DFT results

zinc-blende indium nitride, -3% (110) biaxial strain | HSE12s | computed band gap 0.7 eV [experimental value: unstrained InN (zincblende, F-43m): band gap 0.61 eV (direct)]
Li2AlIrO4 (space group P2/m) | HSE06 hybrid DFT | lowest optical phonon at the zone centre (negative if imaginary) 122.6 cm⁻¹
MoSi (space group P4/nmm, tetragonal) | rSCAN | volume 14 Å³/atom
antiperovskite La3AlN (space group Pm-3m) | DFT-LDA | volume 25 Å³/atom
AgPdH3 (space group P63/mmc) | DFT (PBEsol) | volume 9 Å³/atom
Co₃Mn₄Pd (space group Im3̄m, cubic), in the unit cell of Co₃NiMn₄ | PBEsol+DMFT | largest lasting moment of a d shell in the paramagnet 3.402 μB | largest instantaneous moment of a d shell 3.587 μB
HfMg₂Zn₆ (space group P6/mmm, hexagonal) | BEEF-vdW | formation energy -0.1 eV/atom
CuRh (space group P4/nmm, tetragonal) | PET-OMAD-S (machine-learned potential) | bulk modulus 212 GPa
Ag₂FrRbTe₂ (space group P3̄m1, trigonal) | r2SCAN meta-GGA (remark: without LO-TO splitting) | highest zone-center phonon 128 cm-1
ordered AlP₀.₇₅Sb₀.₂₅ (space group Amm2, orthorhombic), +2% uniaxial strain parallel to [100] | DFT (PBEsol) | lattice constant a 4.062 Å | lattice constant b 7.976 Å | lattice constant c 11.16 Å | density 2.963 g/cm³ | mean distance to the nearest neighbour 2.407 Å | shortest distance from Sb to its first shell of neighbours 2.565 Å
Br₄GaHg (space group P1̄, triclinic), under an applied pressure of 1.5 GPa | r2SCAN+D3(BJ) | lowest optical phonon at the zone centre (negative if imaginary) 24.34 cm⁻¹
Ba2Se3 (space group I41md) | DFT-LDA | formation energy -1.6 eV/atom
NbPd₈Ti₃ (space group Immm, orthorhombic) | PET-MAD-S 1.6 (machine-learned potential) (remark: doubtful: the cell and its end members may not have kept one structure) | energy of mixing from NbPd2 and TiPd2 in the I4/mmm structure 5.216 meV/atom
CdGaSbSe (space group R3m), -3% biaxial strain in the (0001) plane | DFT (PBEsol) | volume 27 Å³/atom
AlPt2In (space group Cmcm), on the lattice of MgPt2In | DFT-LDA | density of states within about 0.2 eV of the Fermi level 0.367 states/eV per atom
F₂IK (space group P6₃/mmc, hexagonal), +3% (101̄0) biaxial strain | DFT (PBEsol) | energy relative to the unstrained cell 3.361 meV/atom | mean in-plane stress, positive in tension 0.827 GPa